Computed values

GGA-PBEsol gives calcite-type GaBO3 (R-3c) (remark: without LO-TO splitting) a maximum zone-center phonon frequency (no LO-TO splitting) of 1236 1/cm.